Relaxed structures from a DFT study of these cases, among others:
- the reaction H(surface) + HF(g) → F(surface) + H2(g) on Ge(111), with one H on each top Ge atom, after replacing 0.8 H per nm² by F
- the reaction H(surface) + 1/2 F2(g) → F(surface) + 1/2 H2(g) on Ge(111), with one H on each top Ge atom, after replacing 0.8 H per nm² by F
- the removal of one surface atom as GeF(g) on Ge(111), with one H on each top Ge atom, after replacing 0.8 H per nm² by F
- the removal of one surface atom as GeH(g) on Ge(111), with one H on each top Ge atom
- the reaction H(surface) + HF(g) → F(surface) + H2(g) on Ge(111), with one H on each top Ge atom, after replacing 2.4 H per nm² by F
- the reaction H(surface) + 1/2 F2(g) → F(surface) + 1/2 H2(g) on Ge(111), with one H on each top Ge atom, after replacing 2.4 H per nm² by F
- the removal of one surface atom as GeF(g) on Ge(111), with one H on each top Ge atom, after replacing 2.4 H per nm² by F
- the removal of one surface atom as GeF2(g) on Ge(111), with one H on each top Ge atom, after replacing 2.4 H per nm² by F

They can include metastable forms and reference structures, such as a clean host or a free molecule. Learned potentials proposed many of the starting structures, and made any amorphous part.

The surface at one coverage (FGe54H17), relaxed in r2SCAN+rVV10 with the first 27 atoms held:
72
Lattice="11.9997 0 0 -5.9999 10.3921 0 0 0 30" pbc="T T F"
H 0 0 2
H 4 0 2
H 8 0 2
H -2 3.464 2
H 2 3.464 2
H 6 3.464 2
H -4 6.928 2
H 0 6.928 2
H 4 6.928 2
Ge 0 0 3.541
Ge 4 0 3.541
Ge 8 0 3.541
Ge -2 3.464 3.541
Ge 2 3.464 3.541
Ge 6 3.464 3.541
Ge -4 6.928 3.541
Ge 0 6.928 3.541
Ge 4 6.928 3.541
Ge 0 2.309 4.358
Ge 4 2.309 4.358
Ge 8 2.309 4.358
Ge -2 5.773 4.358
Ge 2 5.773 4.358
Ge 6 5.773 4.358
Ge -4 9.237 4.358
Ge 0 9.237 4.358
Ge 4 9.237 4.358
Ge 0.004 2.311 6.792
Ge 3.997 2.311 6.792
Ge 8 2.31 6.795
Ge -2 5.773 6.794
Ge 2 5.769 6.792
Ge 6 5.773 6.794
Ge -4 9.237 6.794
Ge -0.001 9.236 6.795
Ge 4.001 9.236 6.795
Ge 2 1.153 7.613
Ge 5.998 1.156 7.607
Ge 10.003 1.156 7.607
Ge -0.001 4.619 7.613
Ge 4.001 4.619 7.613
Ge 8 4.619 7.612
Ge -2 8.082 7.612
Ge 2 8.079 7.607
Ge 6.001 8.082 7.612
Ge 5.976 1.168 10.049
Ge 10.024 1.168 10.049
Ge 2 8.055 10.049
Ge 2 1.154 10.052
Ge 0 4.618 10.052
Ge 4 4.618 10.052
Ge 8 4.619 10.051
Ge -2 8.082 10.051
Ge 6 8.082 10.051
Ge 8 0 10.748
Ge -1.999 3.471 10.841
Ge 2 3.463 10.835
Ge 6 3.471 10.841
Ge -4 6.928 10.834
Ge -0.006 6.924 10.841
Ge 4.007 6.924 10.841
Ge -5.993 10.388 10.841
Ge -2.006 10.388 10.841
H 0.006 0 12.38
H 3.994 0 12.38
H -1.996 3.468 12.38
H 2 3.463 12.376
H 5.997 3.468 12.38
H -4 6.928 12.375
H -0.002 6.922 12.38
H 4.003 6.922 12.38
F 8 0 12.515

The surface at one coverage (F3Ge54H15), relaxed in r2SCAN+rVV10 with the first 27 atoms held:
72
Lattice="11.9997 0 0 -5.9999 10.3921 0 0 0 30" pbc="T T F"
H 0 0 2
H 4 0 2
H 8 0 2
H -2 3.464 2
H 2 3.464 2
H 6 3.464 2
H -4 6.928 2
H 0 6.928 2
H 4 6.928 2
Ge 0 0 3.541
Ge 4 0 3.541
Ge 8 0 3.541
Ge -2 3.464 3.541
Ge 2 3.464 3.541
Ge 6 3.464 3.541
Ge -4 6.928 3.541
Ge 0 6.928 3.541
Ge 4 6.928 3.541
Ge 0 2.309 4.358
Ge 4 2.309 4.358
Ge 8 2.309 4.358
Ge -2 5.773 4.358
Ge 2 5.773 4.358
Ge 6 5.773 4.358
Ge -4 9.237 4.358
Ge 0 9.237 4.358
Ge 4 9.237 4.358
Ge -0.002 2.311 6.793
Ge 4 2.306 6.793
Ge 8.002 2.311 6.793
Ge -2 5.771 6.793
Ge 2.002 5.774 6.793
Ge 5.998 5.774 6.793
Ge -3.997 9.239 6.793
Ge -0.002 9.239 6.793
Ge 4 9.235 6.793
Ge 1.997 1.156 7.611
Ge 6.003 1.156 7.611
Ge 10 1.151 7.611
Ge 0.003 4.62 7.611
Ge 4 4.615 7.611
Ge 7.997 4.62 7.611
Ge -2 8.079 7.611
Ge 1.997 8.084 7.611
Ge 6.003 8.084 7.611
Ge 10 1.126 10.054
Ge 1.976 1.169 10.053
Ge 6.025 1.169 10.054
Ge 0.025 4.633 10.054
Ge 4 4.59 10.054
Ge 7.976 4.633 10.053
Ge -2 8.054 10.054
Ge 1.976 8.097 10.053
Ge 6.025 8.097 10.054
Ge 4 0 10.751
Ge -2 3.464 10.751
Ge 4 6.928 10.751
Ge 0 0 10.86
Ge 8 0 10.86
Ge 2 3.464 10.86
Ge 6 3.464 10.86
Ge -4 6.928 10.86
Ge 0 6.928 10.86
H 0.001 0 12.394
H 8 0 12.394
H 2 3.463 12.394
H 6 3.464 12.394
H -3.999 6.928 12.394
H 0 6.928 12.394
F 4 0 12.513
F -2 3.464 12.513
F 4 6.928 12.513

The surface at one coverage (F6Ge54H12), relaxed in r2SCAN+rVV10 with the first 27 atoms held:
72
Lattice="11.9997 0 0 -5.9999 10.3921 0 0 0 30" pbc="T T F"
H 0 0 2
H 4 0 2
H 8 0 2
H -2 3.464 2
H 2 3.464 2
H 6 3.464 2
H -4 6.928 2
H 0 6.928 2
H 4 6.928 2
Ge 0 0 3.541
Ge 4 0 3.541
Ge 8 0 3.541
Ge -2 3.464 3.541
Ge 2 3.464 3.541
Ge 6 3.464 3.541
Ge -4 6.928 3.541
Ge 0 6.928 3.541
Ge 4 6.928 3.541
Ge 0 2.309 4.358
Ge 4 2.309 4.358
Ge 8 2.309 4.358
Ge -2 5.773 4.358
Ge 2 5.773 4.358
Ge 6 5.773 4.358
Ge -4 9.237 4.358
Ge 0 9.237 4.358
Ge 4 9.237 4.358
Ge -0.003 2.308 6.793
Ge 4.003 2.308 6.793
Ge 8 2.313 6.793
Ge -1.997 5.771 6.793
Ge 2 5.777 6.793
Ge 5.997 5.771 6.793
Ge -4 9.241 6.793
Ge -0.003 9.236 6.793
Ge 4.003 9.236 6.793
Ge 2 1.16 7.612
Ge 6.005 1.152 7.612
Ge 9.996 1.152 7.612
Ge 0.005 4.616 7.612
Ge 3.996 4.616 7.612
Ge 8 4.624 7.612
Ge -2.004 8.08 7.612
Ge 2 8.088 7.612
Ge 6.005 8.08 7.612
Ge 6.029 1.138 10.058
Ge 9.972 1.138 10.058
Ge 2 1.187 10.057
Ge 0.029 4.602 10.058
Ge 3.972 4.602 10.058
Ge 8 4.651 10.057
Ge -2.028 8.066 10.058
Ge 2 8.115 10.057
Ge 6.029 8.066 10.058
Ge 0.001 0 10.773
Ge 4 0 10.773
Ge -2 3.464 10.773
Ge 6 3.464 10.773
Ge 0.001 6.928 10.773
Ge 4 6.928 10.773
Ge 8 0 10.897
Ge 2.001 3.464 10.897
Ge -3.999 6.928 10.897
H 8.001 -0.001 12.426
H 2.001 3.463 12.426
H -3.999 6.927 12.426
F 0.001 0 12.521
F 4 0 12.521
F -2 3.464 12.521
F 6.001 3.464 12.521
F 0.001 6.928 12.521
F 4 6.928 12.521

The surface at one coverage (F9Ge54H9), relaxed in r2SCAN+rVV10 with the first 27 atoms held:
72
Lattice="11.9997 0 0 -5.9999 10.3921 0 0 0 30" pbc="T T F"
H 0 0 2
H 4 0 2
H 8 0 2
H -2 3.464 2
H 2 3.464 2
H 6 3.464 2
H -4 6.928 2
H 0 6.928 2
H 4 6.928 2
Ge 0 0 3.541
Ge 4 0 3.541
Ge 8 0 3.541
Ge -2 3.464 3.541
Ge 2 3.464 3.541
Ge 6 3.464 3.541
Ge -4 6.928 3.541
Ge 0 6.928 3.541
Ge 4 6.928 3.541
Ge 0 2.309 4.358
Ge 4 2.309 4.358
Ge 8 2.309 4.358
Ge -2 5.773 4.358
Ge 2 5.773 4.358
Ge 6 5.773 4.358
Ge -4 9.237 4.358
Ge 0 9.237 4.358
Ge 4 9.237 4.358
Ge 0 2.309 6.793
Ge 4 2.309 6.793
Ge 8 2.309 6.793
Ge -2 5.773 6.793
Ge 2 5.773 6.793
Ge 6 5.773 6.793
Ge -4 9.237 6.793
Ge 0 9.237 6.793
Ge 4 9.237 6.793
Ge 2 1.155 7.613
Ge 6 1.155 7.613
Ge 10 1.155 7.613
Ge 0 4.619 7.613
Ge 4 4.619 7.613
Ge 8 4.619 7.613
Ge -2 8.083 7.613
Ge 2 8.083 7.613
Ge 6 8.083 7.613
Ge 2.001 1.154 10.061
Ge 6 1.154 10.061
Ge 10 1.154 10.061
Ge 0.001 4.618 10.061
Ge 4 4.618 10.061
Ge 8 4.618 10.061
Ge -1.999 8.082 10.061
Ge 2.001 8.082 10.061
Ge 6 8.082 10.061
Ge 0.001 -0.001 10.804
Ge 4.001 0 10.804
Ge 8 0 10.804
Ge -1.999 3.463 10.804
Ge 2.001 3.463 10.804
Ge 6 3.463 10.804
Ge -3.999 6.928 10.804
Ge 0.001 6.928 10.804
Ge 4 6.928 10.804
F 0 0 12.539
F 4 0 12.539
F 8 0 12.539
F -2 3.464 12.539
F 2.001 3.464 12.539
F 6 3.464 12.539
F -3.999 6.928 12.539
F 0.001 6.928 12.539
F 4 6.928 12.539
